EAM (force field) run on Ta7Co6 [R-3m], -1% biaxial strain in the (0001) plane finished: E_strained − E_unstrained = 2.594 meV per atom, mean in-plane stress (negative in compression) = -2.899 GPa
PBEsol run on In4AlGa5As8Bi2 [C2], +2.25% shear strain between [010] and [100] finished: E_strained − E_unstrained = 1.552 meV per atom, shearing stress (τ) = 0.834 GPa
CHGNet 0.3.0 (machine-learned potential) run on RbCdCl₂Br [P4/mmm, tetragonal], ε_[001] = +1%, uniaxial finished: E_strained − E_unstrained = 0.292 meV per atom, uniaxial stress (+ tensile, − compressive) = 0.279 GPa
PET-OMat-S (machine-learned potential) run on Al [Fm3̄m, cubic], shear strain of +2.25% between the [001] and [110] directions finished: E_strained − E_unstrained = 0.809 meV per atom, shearing stress (τ) = 0.692 GPa
PET-OMAD-S (machine-learned potential) run on ZrCd₂ [I4₁/amd, tetragonal], ε_biax = -1.5% in the (001) plane finished: E_strained − E_unstrained = 3.308 meV per atom, mean in-plane stress (negative in compression) = -1.822 GPa
PET-OMat-S (machine-learned potential) run on TiNiSi-type TiPtGe, ε_biax = -1.5% in the (001) plane finished: E_strained − E_unstrained = 6.017 meV per atom, mean in-plane stress (negative in compression) = -4.129 GPa
EAM (force field) run on TaTiCo₃Cu [R3m, rhombohedral], ε_[0001] = +0.8%, uniaxial finished: E_strained − E_unstrained = 0.497 meV per atom, uniaxial stress (+ tensile, − compressive) = 1.560 GPa
PET-OMat-S (machine-learned potential) run on tetragonal YC₂ [I4/mmm, tetragonal], ε_[110] = +2%, uniaxial finished: E_strained − E_unstrained = 2.916 meV per atom, uniaxial stress (+ tensile, − compressive) = 3.264 GPa
SevenNet-l3i5 (machine-learned potential) run on Ta₅Cr₄ [I4/mmm, tetragonal], ε_biax = -1% in the (110) plane finished: E_strained − E_unstrained = 1.913 meV per atom, mean in-plane stress (negative in compression) = -2.053 GPa
CHGNet 0.3.0 (machine-learned potential) run on Ag₃Zn₆Ga₂BO₁₂ [I222, orthorhombic], ε_biax = +1.5% in the (010) plane finished: E_strained − E_unstrained = 1.576 meV per atom, mean in-plane stress (negative in compression) = 1.387 GPa
PET-OMat-S (machine-learned potential) run on Ni2AgS4 [P2/m], -0.8% biaxial strain in the (001) plane finished: E_strained − E_unstrained = 0.938 meV per atom, mean in-plane stress (negative in compression) = -1.028 GPa
PBEsol run on In5P2Bi2Sb [C2], +0.75% biaxial strain in the (001) plane finished: E_strained − E_unstrained = 0.578 meV per atom, mean in-plane stress (negative in compression) = 0.500 GPa
r2SCAN run on CsInI3 [R-3], -1.5% biaxial strain in the (0001) plane finished: E_strained − E_unstrained = 1.747 meV per atom, mean in-plane stress (negative in compression) = -0.415 GPa
r2SCAN+D3(BJ) run on NbMo₃Se₆Te₂ [P3m1, trigonal], ε_biax = -1.6% in the (0001) plane finished: E_strained − E_unstrained = 7.478 meV per atom, mean in-plane stress (negative in compression) = -3.358 GPa
EAM (force field) run on Ni₆Cu₅Al [Immm, orthorhombic], ε_[010] = -1%, uniaxial finished: E_strained − E_unstrained = 0.343 meV per atom, uniaxial stress (+ tensile, − compressive) = -0.951 GPa
PBEsol run on stannite Cu2CdSiTe4 [I-42m], +2.4% biaxial strain in the (110) plane finished: E_strained − E_unstrained = 9.380 meV per atom, mean in-plane stress (negative in compression) = 2.287 GPa
r2SCAN run on Ti₂P₂O₉ [P2₁/c, monoclinic], ε = +1.6% along [010], all other strain components zero finished: E_strained − E_unstrained = 1.084 meV per atom, uniaxial stress (+ tensile, − compressive) = 1.468 GPa
r2SCAN run on Cr8Ir [I4/mmm], +3% uniaxial strain along [001], other dimensions held (remark: doubtful) finished: E_strained − E_unstrained = 16.36 meV per atom
vdW-DF-cx run on cubic SnTe, ε_[111] = +1.5%, uniaxial finished: E_strained − E_unstrained = 0.693 meV per atom, uniaxial stress (+ tensile, − compressive) = 0.505 GPa
r2SCAN run on In₃Ga₅Sb₅As₃ [Pmm2, orthorhombic], ε_biax = +0.5% in the (100) plane finished: E_strained − E_unstrained = 0.444 meV per atom, mean in-plane stress (negative in compression) = 0.550 GPa
EDIP (force field) run on 27H-SiC [P3m1, trigonal], ε_[112̄0] = +0.5%, uniaxial finished: E_strained − E_unstrained = 0.306 meV per atom, uniaxial stress (+ tensile, − compressive) = 1.896 GPa
MACE-MPA-0 (machine-learned potential) run on PuIr₂Si₂ [P4/nmm, tetragonal], ε = +2.25% along [110], all other strain components zero (remark: not the ground state) finished: E_strained − E_unstrained = 5.410 meV per atom, uniaxial stress (+ tensile, − compressive) = 4.372 GPa
SevenNet-0 (machine-learned potential) run on CrTiNbN3 [P3m1], +0.75% biaxial strain in the (10-10) plane finished: E_strained − E_unstrained = 0.547 meV per atom, mean in-plane stress (negative in compression) = 1.265 GPa
optPBE-vdW run on Ta₇Mo [P4/mmm, tetragonal], ε_biax = -1% in the (001) plane (remark: doubtful) finished: E_strained − E_unstrained = 2.928 meV per atom
r2SCAN+D3(BJ) run on α-Bi₂SeO₅ [Aem2, orthorhombic], shear strain of +3.6% between the [001] and [100] directions finished: E_strained − E_unstrained = 1.495 meV per atom, shearing stress (τ) = 0.839 GPa
PET-OMat-S (machine-learned potential) run on SrLa₂Te₂F₄ [I4/mmm, tetragonal], ε_[001] = +1%, uniaxial finished: E_strained − E_unstrained = 0.494 meV per atom, uniaxial stress (+ tensile, − compressive) = 0.744 GPa
rev-vdW-DF2 run on Ga₈Se₅S₃ [P3m1, trigonal], (0001) in-plane biaxial strain of +2%, no out-of-plane cell relaxation finished: E_strained − E_unstrained = 6.165 meV per atom, mean in-plane stress (negative in compression) = 2.213 GPa
PET-MAD-S 1.6+D3(BJ) (machine-learned potential) run on CuC₂N₃ [Cmcm, orthorhombic], shear strain of +3.6% between the [001] and [100] directions finished: E_strained − E_unstrained = 0.147 meV per atom, shearing stress (τ) = 0.090 GPa
PET-OMat-S (machine-learned potential) run on Ru₄Cu₃Al₃ [Cm, monoclinic], ε_biax = +1.6% in the (001) plane finished: E_strained − E_unstrained = 2.530 meV per atom, mean in-plane stress (negative in compression) = 1.830 GPa
r2SCAN run on HfTiCu [P4/nmm, tetragonal], (110) in-plane biaxial strain of +1.5%, no out-of-plane cell relaxation (remark: doubtful) finished: E_strained − E_unstrained = 6.180 meV per atom
PET-OMat-S (machine-learned potential) run on Cu₄BeZnGe₂Se₆Te₂ [Pm, monoclinic], ε_biax = +1.6% in the (001) plane finished: E_strained − E_unstrained = 4.122 meV per atom, mean in-plane stress (negative in compression) = 1.767 GPa
r2SCAN run on Pt₂Si₃ [P6₃/mmc, hexagonal], (101̄0) in-plane biaxial strain of +3%, no out-of-plane cell relaxation (remark: doubtful) finished: E_strained − E_unstrained = 34.42 meV per atom